Simulation summary

1. WNi2 in Immm, No. 71: vdW-DF-C09 heat of formation -0.10 eV/atom
2. K2AgAuH6 in I4/mmm, No. 139: PET-MAD-S 1.6 (machine-learned potential) heat of formation -0.15 eV/atom
3. ZrAuGa in F-43m, No. 216: r2SCAN-L heat of formation -0.53 eV/atom
4. Ba3Cd2Sb4 in C2/m, No. 12: r2SCAN+D4+SOC heat of formation -0.96 eV/atom
5. TiRu2Ge in Fm-3m: RPA@r2SCAN heat of formation -0.73 eV/atom
6. Zr2Ag3 in I4/mmm: r2SCAN+D3(BJ)-ATM heat of formation 0.00 eV/atom
7. Pb4Se5S3 in Cm, No. 8: DFT (LDA) (remark: doubtful: it includes the strain energy of another functional's geometry) heat of formation -0.02 eV/atom
8. BaAu2P4 in I4/mmm: rMS-RPBEl heat of formation -0.37 eV/atom
9. BiSbF6 in Amm2: DFT-PBEsol heat of formation -2.33 eV/atom
10. Sc5SbAs4 in Immm, No. 71: DFT-HSE06 heat of formation -1.49 eV/atom
11. NaAg2BiBr6 in R3, No. 146: TM (remark: doubtful: it includes the strain energy of another functional's geometry) heat of formation -0.87 eV/atom
12. W2Mo2GeSi7 in P4mm: BEEF-vdW heat of formation -0.33 eV/atom